Calculated properties

crystal & case & theory & remark & harmonic frequency [cm⁻¹] \\
\hline
hydroxylated α-cristobalite SiO2(101) (single silanols, 4.9 OH/nm²) & band of the O-H stretch of weakly hydrogen-bonded OH bonded to Si (the lower in wavenumber of 2 such; one mode per cell) at the reacting site after the step Mg-O-H* + HfCl4 → Mg-O-HfCl3* + HCl (earlier: MgCp2 binds at O-H and loses Cp as CpH, then H2O replaces the grafted group's Cp with OH, releasing CpH), cell covering 1.6 square nanometres & PBEsol & such values missed their lab check in r2SCAN+rVV10; the product may have lower forms & 3495 \\